First-principles data

Within WC, intermetallic NiPdZn10 (Imm2) (remark: doubtful: it includes the strain energy of another functional's geometry) is found to have an enthalpy of mixing ΔH_mix from the P-62m end members PdZn5 and NiZn5 of 1.419 meV/atom.